Calculations on 4H-SiC (P63mc) doped with 3.8×10²⁰ cm⁻³ Al (0.781% of the C sublattice) (ordered array of neutral impurities on quasi-cubic (k) sites, 4 nearest-neighbor Si, pure host's r2SCAN lattice, local symmetry 3m, spin-orbit coupling neglected) with TASK on r²SCAN geometries (remark: not checked against measurements; another form is close in energy, and other methods may prefer it) yield an aluminum character of the conduction band edge of 0.7 % and a conduction-band-edge spin splitting ΔE_c (minority − majority) of 0.009 eV.